DFT results

calcium plumbate (Pbam, orthorhombic) by r2SCAN meta-GGA => E_form -2.36 eV/atom